DFT results

ZnF2(110), ligand transfer F* + SOCl2 → Cl* + SOFCl, which hands Cl to a top Zn atom (originally bonded to 5 F), 1.65 nm² cell / r2SCAN+rVV10 / chlorine-zinc distance in the transition-state geometry, for the bond that forms 2.25 Å / sulfur-fluorine distance in the transition-state geometry, for the bond that forms 2.02 Å / sulfur-chlorine distance in the transition-state geometry, for the bond that breaks 2.72 Å / lower bound on the imaginary frequency of the transition state 65 1/cm